Computed values

DFT-HSE06 run on mercury phosphide (HgP₂) (Pna2₁), (1 0 0) face, 14.7-Å-thick slab finished: surface energy = 0.34 J/m²
CHGNet 0.3.0 (machine-learned potential) run on iridium indium oxide (IrInO₄) (P2₁/c), (0 0 1) face, 7.8-Å-thick slab finished: surface energy = 0.84 J/m²
DFT (LDA) run on Ba2MgB2S6 (C2/m), (100) surface, 14.9 Å film (remark: doubtful: it includes the strain energy of another functional's geometry) finished: surface energy = 0.56 J/m²
r2SCAN+D3(BJ)-ATM+SOC run on lanthanum gallium nitride (La₂GaN₃) (C2/c), (0 0 1) face, 5.9-Å-thick slab finished: surface energy = 1.55 J/m²
HISS run on yttrium platinum arsenide (YPt₃As) (I4mm), (1 0 0) face, 6.0-Å-thick slab (remark: doubtful: it includes the strain energy of another functional's geometry) finished: surface energy = 1.55 J/m²
DFT-r2SCAN run on SrIr2As2 (I4/mmm), (100) surface, 8.1 Å film finished: surface energy = 0.89 J/m²
DFT (LDA) run on WRh (P4/mmm), (110) surface, 7.7 Å film (remark: doubtful: it includes the strain energy of another functional's geometry) finished: surface energy = 3.58 J/m²
r2SCAN+D3(BJ)-ATM run on calcium indium germanide (CaIn₂Ge₂) (P3̄m1), (112̄0) face, 6.6-Å-thick slab (remark: doubtful: it includes the strain energy of another functional's geometry) finished: surface energy = 0.86 J/m²
DFT-PBEsol run on In₂Ga₂As₃Sb(0 1 0) (Cm), 6.3-Å-thick slab finished: surface energy = 0.52 J/m²
DFT-PBEsol run on IrCo (I41/amd), (001) surface, 7.4 Å film finished: surface energy = 3.40 J/m²
DFT-PBEsol run on barium calcium copper silicide (BaCaCu₂Si₂) (P3̄m1), (112̄0) face, 4.1-Å-thick slab finished: surface energy = 1.03 J/m²
DFT-r2SCAN run on potassium lithium gallium arsenide (K₂LiGaAs₂) (Cmce), (1 1 0) face, 4.8-Å-thick slab finished: surface energy = 0.44 J/m²